at 0 K, the Pockels tensor predicts that the lithium calcium arsenide LiCaAs (P6₃/mmc) has a largest clamped Pockels coefficient r of 0.00 pm/V, a largest clamped n³r over the permittivity along the field of 0.00 pm/V and a clamped n³r in the best direction of 0.0 pm/V.

at 0 K, r²SCAN gives CsGeBrCl₂ (Pna2₁) a largest clamped Pockels coefficient r of 10.01 pm/V, a largest clamped n³r of 58.7 pm/V and a clamped n³r over the permittivity along the field in the best direction of 8.60 pm/V.

at 0 K, r²SCAN+rVV10 gives the silver scandium sulfide AgScS₂ (R3m) a largest clamped Pockels coefficient r of 4.61 pm/V, a clamped n³r in the best direction of 95.0 pm/V and a largest clamped n³r over the permittivity along the field of 4.61 pm/V.

at 0 K, r²SCAN+rVV10 gives Cd(NO₃)Cl (Pc) a largest clamped Pockels coefficient r of 4.65 pm/V, a largest clamped n³r of 23.5 pm/V and a clamped n³r over the permittivity along the field in the best direction of 2.88 pm/V.

at 0 K, r²SCAN gives CsTaB2O6 (Cm) a largest clamped Pockels coefficient r of 58.95 pm/V, a clamped n³r in the best direction of 348.3 pm/V and a largest clamped n³r over the permittivity along the field of 10.31 pm/V.

at 0 K, r²SCAN predicts that LiAuAs₂I₈ (C2) has a largest clamped Pockels coefficient r of 42.55 pm/V, a largest clamped n³r of 570.3 pm/V and a clamped n³r over the permittivity along the field in the best direction of 43.86 pm/V.

at 0 K, r²SCAN+rVV10 predicts that HgCdSiTe4 (P-421m) has a largest clamped Pockels coefficient r of 9.78 pm/V, a clamped n³r in the best direction of 248.2 pm/V and a largest clamped n³r over the permittivity along the field of 18.01 pm/V.

at 0 K, r²SCAN+rVV10 predicts that CsNaAsH (P3m1) has a largest clamped Pockels coefficient r of 5.06 pm/V, a largest clamped n³r of 48.0 pm/V and a clamped n³r over the permittivity along the field in the best direction of 6.36 pm/V.

at 0 K, r²SCAN predicts that the sodium lead fluoride NaPbF₃ (R3c) has a largest clamped Pockels coefficient r of 9.84 pm/V, a clamped n³r in the best direction of 43.9 pm/V and a largest clamped n³r over the permittivity along the field of 3.15 pm/V.

at 0 K, r²SCAN predicts that KOCN (R3m) has a largest clamped Pockels coefficient r of 1.10 pm/V, a clamped n³r in the best direction of 3.1 pm/V and a largest clamped n³r over the permittivity along the field of 0.88 pm/V.

at 0 K, r²SCAN predicts that Na2TiSi2O7·2H2O (C2) has a largest clamped Pockels coefficient r of 19.23 pm/V, a largest clamped n³r of 102.6 pm/V and a clamped n³r over the permittivity along the field in the best direction of 9.17 pm/V.

at 0 K, the Pockels tensor gives (H₃O)PbI₃ (R3̄) a largest clamped Pockels coefficient r of 0.00 pm/V, a clamped n³r over the permittivity along the field in the best direction of 0.00 pm/V and a largest clamped n³r of 0.00 pm/V.